Calculations on cubic Ba2O6SnTi (space group #225) with r2SCAN (remark: doubtful: the cell and its end members may not have kept one structure) yield a mixing enthalpy with respect to Pm-3m BaSnO3 and Pm-3m BaTiO3 of -7.178 meV/atom.